compound & case & theory & remark & result \\
\hline
free-standing (001) slab of monoclinic (P21/c) Hf$_{0.5}$Zr$_{0.5}$O$_{2}$ with 6 cation layers & Hf and Zr in alternate planes, at +1.5% biaxial strain, bare & HSE06 on r2SCAN+rVV10 geometries & not checked against measurements; the k-mesh can miss a band edge & depth of the valence band maximum below the higher of the two surface vacuum levels 7.89 eV; surface ionization potential on the side where the vacuum level lies lower 7.82 eV; electron affinity of the surface with the higher vacuum level 2.91 eV; E$_{vac}$ − E$_{CBM}$ on the side where the vacuum level is lower 2.84 eV; calculated bandgap energy (counting any surface states) 4.98 eV \\
a free-standing (001) film of 6 cation layers cut from polar orthorhombic (Pca21) ZrO2 & polar axis c, with 1 × (F⁻ added on the positive face and O replaced by F on the negative face) per 27 Å² cell & HSE06 on r2SCAN+rVV10 geometries & this method missed its lab check; the k-mesh can miss a band edge & bulk-referenced ionization potential of the positively polarized surface 7.33 eV; bulk-referenced ionization potential of the negatively polarized surface 8.38 eV \\
freestanding (010)-oriented HfO$_{2}$ thin film 6 cation layers thick, cut from the ferroelectric orthorhombic Pca2_1 phase & polar axis c, with 2 × (O replaced by NH) on each face per 26 Å² cell & r2SCAN+rVV10 & the same calculation in HSE06 missed its lab check; sensitive to the arrangement of H; the k-mesh can miss a band edge & average bulk-referenced IP of the two surfaces 5.97 eV \\